According to r2SCAN+rVV10, a neutral vanadium interstitial in GaCrV2O6 (No. 146) (40-atom cell, chemical potentials of the pure elements) (remark: doubtful: it includes the strain energy of another functional's geometry) has a formation energy of 0.88 eV.

At the SCAN+rVV10 level, an Ar_i⁰ center in SnBa5S6 (No. 12) (36-atom cell, chemical potentials of the pure elements) (remark: doubtful: it includes the strain energy of another functional's geometry) shows a formation energy of 2.22 eV.

At the HSE06 hybrid DFT level, a Va_Te⁰ center (site 4 of 6) in BiSb2GaTe6 (No. 8) (30-atom cell, chemical potentials of the pure elements) (remark: doubtful: it includes the strain energy of another functional's geometry) shows a formation energy of 1.05 eV.

At the SG4 level, an As_P⁰ center (site 2 of 2) in ordered GaP0.25As0.75 (No. 6) (32-atom cell, chemical potentials of the pure elements) (remark: doubtful: it includes the strain energy of another functional's geometry) shows a formation energy of 0.15 eV.

According to GGA-PBEsol, a Va_Sr⁰ center in PtSr2H4 (No. 139) (35-atom cell, chemical potentials of the pure elements) has a formation energy of 5.08 eV.

At the r2SCAN meta-GGA level, a Va_Al⁰ center (site 3 of 4) in Al4GaScN6 (No. 156) (36-atom cell, chemical potentials of the pure elements) shows a formation energy of 9.45 eV.

According to MACE-MPA-0 (machine-learned potential), a B_i⁰ center in Al2WTa5C4 (No. 164) (48-atom cell, chemical potentials of the pure elements) has a formation energy of 0.92 eV.

According to r2SCAN+SOC, a neutral B interstitial in Au3In4 (C2/m) (28-atom cell, Au-rich) (remark: doubtful: it includes the strain energy of another functional's geometry) has a formation energy of 2.74 eV.

According to GGA-PBEsol, a neutral P vacancy in MgIrP (Pnma) (24-atom cell, from the pure elements) has a formation energy of 1.23 eV.

At the rVV10 level, an O_i⁰ center in O2I (No. 14) (24-atom host supercell, O-rich regime) shows a formation energy of 0.23 eV.

According to DFT-LDA, a Sn_Ti⁰ center (next to 2 Sn and 10 Ti) in SnTi8 (No. 139) (27-atom host supercell, Sn-rich regime) (remark: doubtful: it includes the strain energy of another functional's geometry) has a formation energy of -0.88 eV.

At the AM05 level, a Va_Sb⁰ center in NiSb2 (No. 205) (24-atom host supercell, Ni-rich regime) (remark: doubtful: it includes the strain energy of another functional's geometry) shows a formation energy of 2.01 eV.

According to r2SCAN+rVV10, a Ba_i⁰ center in CdBa2Sb2 (No. 36) (30-atom cell, chemical potentials of the pure elements) has a formation energy of 1.01 eV.

According to OFR2, a Ca_i⁰ center in Ag9Ca2Sr (No. 12) (36-atom cell, chemical potentials of the pure elements) (remark: doubtful: it includes the strain energy of another functional's geometry) has a formation energy of 1.71 eV.

According to HSE06 hybrid DFT, a Va_Ba⁰ center in Cu2BaS2 (No. 62) (40-atom cell, chemical potentials of the pure elements) (remark: doubtful: it includes the strain energy of another functional's geometry) has a formation energy of 5.40 eV.

At the r2SCAN+D3(BJ)+SOC level, a Va_Se⁰ center (3-fold site) in Cu4BaSe3 (No. 63) (32-atom cell, chemical potentials of the pure elements) (remark: doubtful: it includes the strain energy of another functional's geometry) shows a formation energy of 2.79 eV.

According to MACE-MPA-0 (machine-learned potential), a neutral Pd vacancy (site 3 of 5) in CrPd14Te (P4/mmm) (32-atom cell, from the pure elements) has a formation energy of 1.32 eV.

At the DFT-LDA level, a Va_Se⁰ center in NaHSe (No. 40) (24-atom cell, chemical potentials of the pure elements) (remark: doubtful: it includes the strain energy of another functional's geometry) shows a formation energy of 2.11 eV.

At the r2SCAN meta-GGA level, a neutral Ca vacancy in BaCaGeS4 (P21/m) (56-atom cell, from the pure elements) shows a formation energy of 7.46 eV.

According to GGA-PBEsol, a Va_Mo⁰ center in Chevrel-phase Mo6NaSe8 (30-atom cell, chemical potentials of the pure elements) has a formation energy of 2.43 eV.

According to PET-OMat-S (machine-learned potential), an Ag_In⁰ center (site 1 of 2) in InAg (No. 191) (36-atom host supercell, In-rich regime) has a formation energy of 0.34 eV.

At the DFT-LDA level, a neutral S vacancy (site 2 of 5) in Ga8Se3S5 (P1) (32-atom cell, from the pure elements) (remark: doubtful: it includes the strain energy of another functional's geometry) shows a formation energy of 3.33 eV.

At the r2SCAN meta-GGA level, a P_i⁰ center in Pt6Sr2BP (No. 166) (30-atom cell, chemical potentials of the pure elements) shows a formation energy of 0.64 eV.

At the r2SCAN+D3(BJ)+SOC level, a neutral S vacancy in CdHgS2 (I-42d) (32-atom cell, from the pure elements) (remark: doubtful: it includes the strain energy of another functional's geometry) shows a formation energy of 2.20 eV.